Calculated properties

r2SCAN meta-GGA run on AgTi₄ (space group I4/mmm) finished: DOS near EF (about ±0.2 eV) = 1.216 states/eV per atom
optB88-vdW+SOC run on Mg2Mn2SeTe3 (space group P-4m2) (remark: not the ground state) finished: magnetization M = 1.25 Bohr magnetons per atom